Fe3B in Pnma / r2SCAN / mean density of states in a window of roughly ±0.4 eV centred on E_F 0.469 states/eV per atom / spin polarization near the Fermi level -38.70 % / maximum site-projected spin moment 2.736 Bohr magnetons
hexagonal Mn6NiBi2 in P-62m, ε_biax = -3% in the (10-10) plane / HSE03 / calculated E_g 0.00 eV